DFT results

Within r2SCAN+rVV10, the reaction GeH4(g) + H* → GeH3* + H2(g) (exchange with a surface group; the molecule's H atom bonds to the surface group's H atom, and the rest of the molecule stays on the surface) at a surface Ga atom on GaN(0001):H (3/4 ML H, 1.05 nm² supercell) is found to have a R(H-H) in the transition-state geometry, new bond of 1.04 Å, a d(Ge–H) at the TS (bond cleaved) of 1.82 Å, a d(Ga–H) at the TS (bond cleaved) of 1.70 Å and a lower limit of the transition-state imaginary frequency of 605 cm^-1.
Within r2SCAN+rVV10, the reaction O-Zr(NEtMe)3* + H → O-Zr(NEtMe)2(NMeCHMe)* + H2 (hydrogen abstraction by a radical; following O-H* + Zr(NEtMe)4 → O-Zr(NEtMe)3* + HNEtMe; the grafted Zr is bonded to one O and one OH of the surface) on α-cristobalite SiO2(101) slab with 4.9 single Si–OH groups per square nanometer of surface (in-plane supercell area of 1.63 nm²) (remark: the saddle may be that of another motion) is found to have a hydrogen-hydrogen distance at the transition state for the bond the reaction forms of 2.06 Å and a TS bond length of the scissile C-H bond of 1.11 Å.
Within r2SCAN+rVV10, the reaction H(g) + NH2* → NH* + H2(g) (abstraction by a radical) at a surface C atom on otherwise H-passivated C(111) diamond surface (adjacent C-H group, surface supercell of 0.88 nm²) is found to have a R(H-H) in the transition-state geometry, new bond of 0.93 Å, a d(N–H) at the TS (bond cleaved) of 1.27 Å and a lower limit of the transition-state imaginary frequency of 1374 cm^-1.